HSE06+D3(BJ) run on C3H5AuClN (P21/m), at 0.5 GPa finished: lowest optical phonon frequency at Γ (imaginary shown as negative) = 32.61 1/cm
PET-OMat-S (machine-learned potential) run on Ru5Pt4 (I4/mmm, no. 139) finished: lowest optical phonon frequency at Γ (imaginary shown as negative) = 47.54 1/cm
GGA-PBEsol run on HgCdTl4Si2Se8 (P-42m, no. 111) finished: lowest optical phonon frequency at Γ (imaginary shown as negative) = 12.83 1/cm, strong-absorption edge at α = 10 × 10⁴ cm⁻¹ = 1.885 eV, reflectance R at λ = 589 nm = 37.88 %, real part of the complex refractive index at 589 nm = 3.966, real part of the complex refractive index at 193 nm = 1.685, absorption index k at 193 nm = 2.074
GGA-PBEsol run on Al4NiCuRu2 (P4mm, no. 99) finished: lowest optical phonon frequency at Γ (imaginary shown as negative) = 103.7 1/cm